Computed values

With r2SCAN+rVV10//rev-vdW-DF2, we obtain for the reaction CH3* → CH2* + H* on Mo(110) precovered with 5.3 CH3 per nm² (1.12 nm² cell) (remark: the same calculation in rev-vdW-DF2 missed its lab check on clean surfaces' barriers; the layer rearranges into a higher form than its reference, and a lower one may exist) an E_a,rev (from separately adsorbed products) of 1.17 eV.
Calculations on the reaction SiH4* + Cl* → SiH3* + HCl* on Rh(111) precovered with 4.0 Cl per nm² (1.01 nm² cell) with optB88-vdW//rev-vdW-DF2 (remark: the same calculation in rev-vdW-DF2 missed its lab check on clean surfaces' barriers; an adsorbed state may be short-lived; the saddle has no imaginary mode on a rigid slab; a lower path, on which other bonds change too, may exist; DFT didn't follow the whole path) yield an E_a,rev (from separately adsorbed products) of 0.71 eV.
Calculations on the surface reaction Si3H8(ad) → SiH3SiH2SiH2(ad) + H(ad) on the Si termination of C54-TiSi2(111) in the presence of 10.3 preadsorbed Cl atoms per nm² (in-plane cell area 1.36 nm²) with optB88-vdW//rev-vdW-DF2 (remark: the same calculation in rev-vdW-DF2 missed its lab check on clean surfaces' barriers; the surface itself rearranges; the layer rearranges into a lower form than its reference; an adsorbed state may be short-lived; the layer has a lower arrangement that the search missed; counts from the reactant's rearranged layer; the top may be too high, as its layer is in a higher form than the reactant's; may include a further rebuilding of the surface) yield an E_a,rev (from separately adsorbed products) of 1.85 eV.
With r2SCAN+rVV10//rev-vdW-DF2, we obtain for the elementary step Si2H6_ad → 2 SiH3_ad on Ru(0001) with an O precoverage of 5.9 × 10¹⁴ atoms/cm² (in-plane cell area 1.02 nm²) (remark: the same calculation in rev-vdW-DF2 missed its lab check on clean surfaces' barriers) an E_a,rev (from separately adsorbed products) of 0.73 eV and an apparent activation energy relative to the gas-phase reactant of -3.99 eV.
With RPBE//rev-vdW-DF2, we obtain for the reaction SiCl* → Cl* + Si* on Si-terminated tetragonal MoSi2(112) precovered with 4.8 Si per nm² (in-plane cell area 1.24 nm²) (remark: an adsorbed state may be short-lived; the barrier may be far too high, as the path may not begin at the reactant's lowest pose; the surface itself rearranges; a lower path, on which other bonds change too, may exist) an E_a,rev (from separately adsorbed products) of 1.25 eV.
With r2SCAN+rVV10//rev-vdW-DF2, we obtain for the reaction CH4* → CH3* + H* on Al-terminated θ-CuAl2(001) precovered with 8.2 CH3 per nm² (1.46 nm² cell) (remark: the same calculation in rev-vdW-DF2 missed its lab check on clean surfaces' barriers; the surface itself rearranges; the layer rearranges into a higher form than its reference, and a lower one may exist) an E_a,rev (from separately adsorbed products) of 1.21 eV.
With r2SCAN+rVV10//rev-vdW-DF2, we obtain for splitting of CCH2CH2CCCH2CHC* into CCH2CH2C* and CCH2CHC* on the (211) face of iridium with preadsorbed oxygen at 3.7 × 10¹⁴ cm⁻² (in-plane cell area 1.09 nm²) (remark: the same calculation in rev-vdW-DF2 missed its lab check on clean surfaces' barriers) an E_a,rev (from separately adsorbed products) of 1.55 eV and an E_TS(covered) − E_TS(clean), both relative to the gas phase of 1.14 eV.
With rev-vdW-DF2, we obtain for H loss from adsorbed CH2CHCH2 to give CH2CHCH* and H* on the Co/Si termination of CoSi(100) in the presence of preadsorbed Si (13.7 atoms nm⁻²) (in-plane cell area 1.17 nm²) (remark: this method missed its lab check on clean surfaces' barriers; the surface itself rearranges; the barrier may be far too high, as the path may not begin at the reactant's lowest pose) an E_a,rev (from separately adsorbed products) of 1.76 eV.
With RPBE//rev-vdW-DF2, we obtain for the reaction Al(CH3)3* → Al(CH3)2* + CH3* on Al/Ni-terminated NiAl(110) precovered with 7.5 Cl per nm² (0.94 nm² cell) (remark: the layer rearranges into a higher form than its reference, and a lower one may exist) an E_a,rev (from separately adsorbed products) of 1.17 eV.